formula  symmetry  case  method  remark  result
Nb5WC3  P3m1  -  HSE06  -  mean density of states in a window of roughly ±0.4 eV centred on EF 0.292 states/eV per atom
Hf3Ta2S2Se8  P1  Br substituting for Se (site 1 of 8), 1 in 16  r2SCAN+D3(BJ)  -  lattice parameter along the a axis 3.618 Å; b 8.900 Å; c lattice constant 11.39 Å; average nearest-neighbor distance at the 3-coordinate dopant site 2.823 Å; volume change per atom 1.213 %
Ta-Ag-Au compound Ta16AgAu  C2/m, no. 12  -  PET-OMat-S (machine-learned potential)  -  heat of formation 0.01 eV per atom
LaRhGeO  P4/nmm  (100) surface, 6.2 Å film  HSE06  -  theoretical band gap 0.00 eV
Fe2PtAu  -  (110) film, about 8 Å thick, with Ag for the outermost Au  r2SCAN  -  workfunction 4.68 eV
(11-20) InGa3BP5 surface  R3m, no. 160  7.6 Å thin film  r2SCAN+SOC  doubtful: it includes the strain energy of another functional's geometry  E_surf 0.60 J/m^2
Fe2CoPt3  P2/m  -  PBEsol  -  min. optical phonon freq. at Γ (imag. as negative) 73.76 1/cm
V-Cu-Au compound V10CuAu  C2/m, no. 12  -  rSCAN  -  mean density of states in a window of roughly ±0.4 eV centred on EF 1.010 states/eV per atom
platinum silicide (Pt2Si3)  P6_3/mmc, no. 194  (10-10) facet, 13.5 Å thin film  SevenNet-l3i5 (machine-learned potential)  -  E_surf 1.36 J/m^2
orthorhombic TlO4Cl  Pnma  (001) surface, 11.2 Å film  HSE06  -  E_vac − E_VBM 8.44 eV
Nb8Ru3IrCo12  R-3m  -  r2SCAN  -  volumetric mass density 10.20 g cm⁻³; mean nearest-neighbor separation 2.527 Å; lattice parameter along the a axis 9.532 Å; c lattice constant 12.08 Å; average distance from Ir to its 6 nearest neighbors 2.452 Å; average distance from Ru to its 6 nearest neighbors 2.433 Å
Bi2O2BrI  P4mm, no. 99  ultrathin sheet, 1 monolayer  HSE06+D3(BJ)  doubtful  E_vac − E_VBM 7.03 eV
AgIn8  I4/mmm  (110) surface, 13.9 Å film  PBEsol  -  E_surf 0.44 J/m^2
Ta-Nb compound Ta5Nb3  P4/mmm, no. 123  (110) facet, 4.6 Å thin film  HSE06  doubtful  mean density of states in a window of roughly ±0.2 eV centred on EF 0.909 states/eV per atom
radium oxide (RaO)  P6_3/mmc, no. 194  (11-20) facet, 11.6 Å thin film  PBEsol  -  E_vac − E_VBM 2.13 eV
Ag4GeSb3Te8  R-3m  Se substituting for Te (next to 3 Ag and 3 Sb), 1 in 16  PET-OMat-S (machine-learned potential)  -  substitution energy E_sub -0.17 eV
silver indium aluminum telluride (AgIn4AlTe8)  P-42m, no. 111  I on the Te site (ITe) (next to 1 Al and 2 In), dopant: I, 6.25%  r2SCAN  -  lattice parameter along the a axis 6.366 Å; c lattice constant 12.44 Å; average nearest-neighbor distance at the 3-coordinate dopant site 3.002 Å; volume change per atom 1.855 %
rubidium lead tin fluoride (Rb2PbSnF6)  R3, no. 146  O on the F site (OF) (next to 1 Sn), 1 out of 24  PBEsol  -  theoretical widest DOS gap near the Fermi level EF 1.618 eV; theoretical E_LUMO − E_HOMO 0.000 eV
LaOH  F-43m, no. 216  neutral Li in an interstitial position (Li_i), vs. pure elements, 24 atoms/cell  MACE-MPA-0 (machine-learned potential)  -  formation energy 1.12 eV
2H-TaS2  -  O on the S site (OS), 1 out of 16  r2SCAN+D3(BJ)  -  lattice parameter along the a axis 3.299 Å; c lattice constant 12.10 Å; average nearest-neighbor distance at the 3-coordinate dopant site 2.068 Å; volume change per atom -1.244 %
indium copper aluminum germanide (In3CuAl3Ge2)  P-62m, no. 189  -  PBEsol+D3(BJ)  -  K0 79 GPa
Cd3S2Se  Fdd2  Cl substituting for Se, 1 in 4  HSE06  doubtful: it includes the strain energy of another functional's geometry  substitution energy E_sub 0.83 eV
magnesium cerium silicide (MgCe2Si2)  P4/mbm, no. 127  -  PBEsol  doubtful: the average over energy may be far from the value at the Fermi level itself, and can even change the other way  electron spin polarization in an energy window around EF 44.67 %
ZrNbNO3  P21  (100) surface, 5.0 Å film  HISS  doubtful: it includes the strain energy of another functional's geometry  E_surf 1.28 J/m^2